Computed values

amorphous HfO2 with 6.7 OH per nm², reaction O-H* + HfCpCl3 → O-Hf(C5H5)Cl2* + HCl (HfCpCl3 = trichloro(cyclopentadienyl)hafnium) at a full inhibitor layer of acetylacetone (enol) (bound by Hacac + OH* → C5H7O2* + H2O; 3.3 per nm²), 1.19 nm² cell by HSE06-D3(BJ)//r2SCAN+rVV10 (remark: not checked against measurements; a surface atom is drawn up, over an unknown barrier; one patch of a glass that a learned potential made) -> reaction energy between isolated reactants and isolated products 1.59 eV
bare TiN(100), reaction RuO4 → RuO3* + O* at a full inhibitor layer of iodoethane (bound by EtI → C2H5* + I*; 1.7 per nm²), less one molecule per cell,, 1.78 nm² cell by optB88-vdW//r2SCAN+rVV10 (remark: not checked against measurements; its electronic state is in doubt; other bonds change too) -> E(adsorbed products) − E(separated reactants) -7.22 eV
clean W(110) surface, reaction [C4H9S]* + MoO2Cl2 → Cl* + [C4H9S]MoO2Cl* at a full inhibitor layer of butanethiol (bound by BuSH → C4H9S* + ½ H2; 6.1 per nm²), 1.48 nm² cell by optB88-vdW//r2SCAN+rVV10 (remark: not checked against measurements) -> E(adsorbed products) − E(separated reactants) -0.59 eV, reaction energy between isolated reactants and isolated products 2.46 eV
α-cristobalite SiO2(101) with a surface OCH3 density of 4.9 nm⁻², reaction MoCl5 → MoCl4* + Cl* (opening one of the surface's Si-O bonds), 1.63 nm² cell by HSE06-D3(BJ)//r2SCAN+rVV10 (remark: not checked against measurements) -> E(adsorbed products) − E(separated reactants) 0.94 eV